Calculations on AuCu4Hf (space group F-43m) (at the lattice parameters of HfNi4Au) with PBEsol yield an electron-phonon coupling constant λ of 0.439 and an electrons' mean free path at 300 K of 4.689 nm.
Calculations on SnPdPt2 (space group Pmmm) (at the lattice parameters of Pt2PdAl) with r2SCAN yield an electron-phonon coupling constant λ of 0.127 and an electrons' mean free path at 300 K of 17.08 nm.
With r2SCAN, we obtain for CuRu5W2 (space group Amm2) an electron-phonon coupling constant λ of 0.364 and an electrons' mean free path at 300 K of 5.257 nm.
Calculations on Ti3Te (space group Pm-3n) with PBEsol (remark: doubtful) yield an electron-phonon coupling constant λ of 1.422 and an electrons' mean free path at 300 K of 1.035 nm.
Calculations on Mo7Ir (space group Pm-3) with r2SCAN yield an electron-phonon coupling constant λ of 0.761 and an electrons' mean free path at 300 K of 3.259 nm.
With PBEsol, we obtain for Ta4GeSi7 (space group Pmm2) (at the lattice parameters of W4GeSi7) an electron-phonon coupling constant λ of 0.255 and an electrons' mean free path at 300 K of 15.18 nm.
Calculations on Mg3Sr (space group Fm-3m) with PBEsol yield an electron-phonon coupling constant λ of 0.429 and an electrons' mean free path at 300 K of 6.629 nm.
Calculations on CdPtSn (space group F-43m) with r2SCAN yield an electron-phonon coupling constant λ of 0.387 and an electrons' mean free path at 300 K of 13.41 nm.